First-principles data

Ir$_{5}$TaW$_{4}$ [P4/mmm]
functional: r2SCAN-L
near-Fermi-level density of states (DOS, window half-width ≈ 0.2 eV): 0.523 states/eV per atom

Na$_{2}$SbScTe$_{4}$ [P2/m], point defect Sn$_\text{Sb}$, 1/4 substitution
functional: DFT (PBEsol)
substitution energy E$_{sub}$: -0.07 eV

V3Ni [Pm-3n], Sb substituting for Ni, 1 in 8
functional: mBEEF
remark: doubtful: it includes the strain energy of another functional's geometry
substitution energy E$_{sub}$: 0.39 eV

As$_{4}$Sc$_{5}$Se [I4/m]
functional: PET-OMat-S (machine-learned potential)
arithmetic mean of the Voigt and Reuss shear moduli: 52.43 GPa
Young's modulus E in the Hill approximation: 130.0 GPa
stiffness matrix element C11: 174.6 GPa
stiffness matrix element C12: 43.82 GPa
stiffness matrix element C13: 29.55 GPa
stiffness matrix element C33: 192.7 GPa

strontium diphosphate [C2/m], (110) face, film thickness 11.4 Å
functional: hybrid DFT (HSE06)
surface energy σ: 0.48 J m-2

SnTe$_{2}$Y$_{3}$ [C2/c], point defect I$_\text{Te}$ (site 2 of 2), 1/12 substitution
functional: DFT (PBEsol)
near-Fermi-level density of states (DOS, window half-width ≈ 0.4 eV): 0.357 states/eV per atom

Pt2Co4NiAl7 [Pm]
functional: SevenNet-l3i5 (machine-learned potential)
aggregate shear-wave velocity V$_{S}$: 2.404 km/s
Debye temperature Θ$_{D}$ from the average sound velocity: 347.6 K

IrNZr$_{3}$ [Cmcm], point defect Sn$_\text{Zr}$ (15-fold site), 1/18 substitution
functional: DFT (r2SCAN)
lattice parameter along the a axis: 3.386 angstrom
unit-cell parameter b: 11.52 angstrom
length of lattice vector c: 8.718 angstrom
average distance from the dopant site to its 2 nearest neighbors: 2.725 angstrom
volumetric strain based on volume per atom: 0.271 %

CMo$_{2}$Pt [P$\bar{3}$m1], (10$\bar{1}$0) face, film thickness 7.5 Å
functional: r2SCAN+SOC
WF: 4.26 eV

iridium pernitride [P2$_{1}$/c], (001) face, film thickness 4.6 Å
functional: DFT (LDA)
WF: 4.44 eV

CrSeI [P21/m], sheet, 2 layers
functional: hybrid DFT (HSE06)
harmonic average of the effective mass of holes over crystal directions: 0.746 m_0
maximum site-projected spin moment: 3.197 Bohr magnetons

CaAu7 [Fm-3m], neutral Au interstitial, 32-atom cell, Ca-rich
functional: rVV10
remark: doubtful: it includes the strain energy of another functional's geometry
ΔE$_{f}$: 3.36 eV